DFT results

Calculations on a Zn atom (bonded to 4 O; 3.62 Å from the defect) at an O vacancy holding two H (charge +2; as one H on metal and a hydroxyl; the missing O was bonded to 2 In and 1 Zn; nearest metals Zn at 1.9 Å, In at 2.0 Å, In at 2.0 Å, In at 3.2 Å and Zn at 3.9 Å) in amorphous In-Zn oxide (In:Zn = 1:2) with LAK on r2SCAN geometries (remark: such values missed their lab check; a learned potential made the glass) yield a ⁶⁷Zn NMR quadrupolar coupling parameter C_Q of 18.1 MHz.
Calculations on a Zn atom (bonded to 4 O; 3.55 Å from the defect) at an O vacancy holding one H (charge -1; as H on metal; the missing O was bonded to 2 In and 2 Zn; nearest metals Zn at 1.5 Å, In at 1.7 Å, Zn at 2.1 Å, In at 2.5 Å and In at 3.5 Å) in a-In–Ga–Zn–O with cation ratio In:Ga:Zn = 2:1:3 with HSE06 on r2SCAN geometries (remark: such values missed their lab check; a learned potential made the glass; it may ionize in a larger cell; metals trap two of the electrons, and in HSE06 such forms are almost never as stable as charge +1) yield a ⁶⁷Zn NMR quadrupolar coupling parameter C_Q of 27.2 MHz.
Calculations on a Zn atom (bonded to 4 O; 3.95 Å from the defect) at two interstitial H from a split H2 (charge 0; as one H on metal and a hydroxyl; the metals nearest to either H are Zn at 1.7 Å, Zn at 1.7 Å, Zn at 2.3 Å, Zn at 2.4 Å and Zn at 2.6 Å) in amorphous In-Zn oxide (In:Zn = 1:5) with HSE06 on r2SCAN geometries (remark: such values missed their lab check; a learned potential made the glass) yield a ⁶⁷Zn NMR quadrupolar coupling parameter C_Q of -26.6 MHz.
With r2SCAN, we obtain for a Zn atom (bonded to 5 O; 3.82 Å from the defect) at interstitial H (charge -1; as a hydroxyl; nearest metals In at 2.4 Å, In at 2.5 Å, In at 2.6 Å, Zn at 2.6 Å and In at 2.9 Å) in a-InZnO (In:Zn = 2:1) (remark: such values missed their lab check; a learned potential made the glass; the structure isn't a minimum in HSE06; it may ionize in a larger cell; metals trap two of the electrons, and in HSE06 such forms are almost never as stable as charge +1; includes a lasting rearrangement of the glass) a ⁶⁷Zn NMR quadrupolar coupling parameter C_Q of 27.2 MHz and an asymmetry parameter η of the electric field gradient tensor of 0.34.
Calculations on a Zn atom (bonded to 4 O; 3.96 Å from the defect) at interstitial H (charge -1; as a hydroxyl; nearest metals In at 2.5 Å, Zn at 2.5 Å, Zn at 2.6 Å, Zn at 2.6 Å and Zn at 2.7 Å) in a-InZnO (In:Zn = 1:3) with LAK on r2SCAN geometries (remark: such values missed their lab check; a learned potential made the glass; it may ionize in a larger cell; metals trap two of the electrons, and in HSE06 such forms are almost never as stable as charge +1; includes a lasting rearrangement of the glass) yield a ⁶⁷Zn NMR quadrupolar coupling parameter C_Q of 31.6 MHz.
With r2SCAN, we obtain for a Zn atom (bonded to 4 O; 2.99 Å from the defect) at an O vacancy (charge 0; the missing O was bonded to 2 In and 2 Zn; nearest metals Zn at 1.7 Å, In at 1.8 Å, In at 2.1 Å, Zn at 2.3 Å and Zn at 3.0 Å) in amorphous In-Zn oxide (In:Zn = 1:1) (remark: such values missed their lab check; a learned potential made the glass) a ⁶⁷Zn NMR quadrupolar coupling parameter C_Q of 26.9 MHz and an asymmetry parameter η of the electric field gradient tensor of 0.51.
Calculations on a Zn atom (neighbours O at 1.93, 2.00 and 2.01 Å; H at 1.59 Å; nearest metal Zn at 2.74 Å; 1.59 Å from the defect) at an O vacancy holding one H (charge -1; as H on metal; the missing O was bonded to 1 Ga and 3 Zn; nearest metals Ga at 1.7 Å, Zn at 1.9 Å, Zn at 2.1 Å, Zn at 2.3 Å and Ga at 3.5 Å) in amorphous Ga-Zn oxide (Ga:Zn = 1:2) with r2SCAN (remark: such values missed their lab check; a learned potential made the glass; metals trap two of the electrons, and in HSE06 such forms are almost never as stable as charge +1) yield a ⁶⁷Zn NMR quadrupolar coupling parameter C_Q of -11.7 MHz and an asymmetry parameter η of the electric field gradient tensor of 0.43.
With LAK on r2SCAN geometries, we obtain for a Zn atom (bonded to 4 O; 2.87 Å from the defect) at an O vacancy (charge +2; the missing O was bonded to 1 Ga and 2 Zn; nearest metals Zn at 2.1 Å, Ga at 2.1 Å, Zn at 2.9 Å, In at 2.9 Å and Ga at 3.1 Å) in a-InGaZnO<sub>4</sub> (cooling rate 3 K/ps) (remark: such values missed their lab check; a learned potential made the glass; includes a lasting rearrangement of the glass) a ⁶⁷Zn NMR quadrupolar coupling parameter C_Q of 33.3 MHz.